Simulation summary

formula	symmetry	system	lab value	theory	remark	result
L12 TaIr3(311) surface	Pm-3m	4.7 Å film	-	DFT-PBEsol	-	DOS near EF (about ±0.2 eV) 0.885 states/eV per atom
Zr5In(010) surface	Cmmm	6.8 Å film	-	DFT (LDA)	-	DOS near EF (about ±0.2 eV) 1.845 states/eV per atom
TiCoPtGa	-	(100) surface slab, about 10 Å thick	-	BEEF-vdW	-	DOS near EF (about ±0.2 eV) 0.716 states/eV per atom
ordered ZrIn0.5Al0.5(100) surface	I-4m2	4.1 Å film	-	r2SCAN+D3(BJ)-ATM	-	DOS near EF (about ±0.2 eV) 0.692 states/eV per atom
Y2GeAs	Cmcm	-	-	DFT (LDA)	-	DOS near EF (about ±0.2 eV) 0.357 states/eV per atom
ScCuIn(11-20) surface	P63/mmc	9.0 Å film	-	r2SCAN+SOC	-	DOS near EF (about ±0.2 eV) 0.776 states/eV per atom
La3AuZn2(110) surface	P4/mmm	7.9 Å film	-	r2SCAN+SOC	doubtful	DOS near EF (about ±0.2 eV) 1.004 states/eV per atom
Sr2In3Bi2(110) surface	C2/m	9.5 Å film	-	DFT-PBEsol	-	DOS near EF (about ±0.2 eV) 0.445 states/eV per atom
Hf8Al(001) surface	I4/mmm	4.3 Å film	-	DFT-r2SCAN	-	DOS near EF (about ±0.2 eV) 0.912 states/eV per atom
Bi3Te2Se2	C2/m	(110) surface, 12.5 Å film	-	DFT-PBEsol	-	DOS near EF (about ±0.2 eV) 0.390 states/eV per atom
Ti2CuH2	I4/mmm	(100) surface, 9.3 Å film	-	optB88-vdW	-	DOS near EF (about ±0.2 eV) 0.702 states/eV per atom
Ti7Ni3(10-10) surface	P63mc	13.5 Å film	-	r2SCAN+rVV10	-	DOS near EF (about ±0.2 eV) 1.161 states/eV per atom
Mg3ZnAl3(10-10) surface	P63/m	13.7 Å film	-	DFT-r2SCAN	-	DOS near EF (about ±0.2 eV) 0.353 states/eV per atom
Au2Al(110) surface	Fm-3m	4.2 Å film	-	rev-vdW-DF2	-	DOS near EF (about ±0.2 eV) 0.324 states/eV per atom
SrMgGe3(001) surface	Cmcm	8.1 Å film	-	r2SCAN+rVV10	-	DOS near EF (about ±0.2 eV) 0.413 states/eV per atom
BaCaZn(110) surface	P4/mmm	5.5 Å film	-	DFT-r2SCAN	doubtful	DOS near EF (about ±0.2 eV) 1.059 states/eV per atom
Zr2Rh2Au(100) surface	P4/mbm	7.3 Å film	-	rev-vdW-DF2	doubtful: the cells may differ in a second way, such as a distortion that only some of them made, so their differences needn't come from the stated change	DOS near EF (about ±0.2 eV) 0.737 states/eV per atom
MnTe2	P-3m1	-	MnTe2 (pyrite, Pa-3): ordered moment = 5 μB (for Mn)	DFT (LDA)	-	DOS near EF (about ±0.2 eV) 0.781 states/eV per atom; mean Fermi speed 3.217 10⁵ m/s; degree of spin polarisation around EF -48.71 %; maximum local spin moment 2.406 μB
Ti2NbPd8	C2/m	(001) surface, 18.0 Å film	-	r2SCAN+D3(BJ)-ATM	-	DOS near EF (about ±0.2 eV) 0.546 states/eV per atom
Mg6Ir2Rh	-	(0001) surface slab, about 8 Å thick (on the ordered crystal's own axes), with In for the outermost Mg	-	BLYP	-	DOS near EF (about ±0.2 eV) 0.295 states/eV per atom
Mg4IrPtAl2(11-20) surface	P-6m2	4.3 Å film	-	DFT-PBEsol	-	DOS near EF (about ±0.2 eV) 0.617 states/eV per atom
PtCu5Zn6(001) surface	Immm	17.2 Å film	-	DFT-HSE06	-	DOS near EF (about ±0.2 eV) 0.273 states/eV per atom
LaCoSi3(100) surface	I4mm	8.3 Å film	-	WC	-	DOS near EF (about ±0.2 eV) 0.520 states/eV per atom
CaAu2AgAl2	P-3m1	(10-10) surface, 7.7 Å film	-	r2SCAN+SOC	-	DOS near EF (about ±0.2 eV) 0.338 states/eV per atom
TaAu5	Amm2	(010) surface, 5.6 Å film	-	DFT-PBEsol	doubtful: the cells may differ in a second way, such as a distortion that only some of them made, so their differences needn't come from the stated change	DOS near EF (about ±0.2 eV) 0.494 states/eV per atom
PtNi3Al4(100) surface	I4/mmm	6.2 Å film	-	HISS	doubtful	DOS near EF (about ±0.2 eV) 0.322 states/eV per atom
Ta8W(100) surface	I4/mmm	9.8 Å film	-	DFT-PBEsol	-	DOS near EF (about ±0.2 eV) 0.909 states/eV per atom
CaY2Cu	P4/mmm	(110) surface, 9.9 Å film	-	DFT-HSE06	-	DOS near EF (about ±0.2 eV) 0.678 states/eV per atom
Ca2PtP(010) surface	Amm2	4.3 Å film	-	r2SCAN+SOC	-	DOS near EF (about ±0.2 eV) 0.697 states/eV per atom
CuInSn	-	(101) surface slab, about 11 Å thick ({111} on the underlying cubic axes)	-	v2-sregTM	doubtful	DOS near EF (about ±0.2 eV) 0.381 states/eV per atom
MgSc3Ru2(110) surface	P4/mmm	9.1 Å film	-	WC	doubtful	DOS near EF (about ±0.2 eV) 0.844 states/eV per atom
HfPtNiIn	-	(110) surface slab, about 9 Å thick, with Sn for the outermost In	-	DFT-r2SCAN	-	DOS near EF (about ±0.2 eV) 0.621 states/eV per atom